Nb (Im-3m), +0.75% uniaxial strain along [001] | DFT (r2SCAN) | computed band gap 0.00 eV; vs experiment: unstrained Nb (Im-3m): band gap = 0 eV (a metal, no gap)
Ca4SbCl5 (Immm) | GW (G₀W₀@r2SCAN) | computed band gap 3.05 eV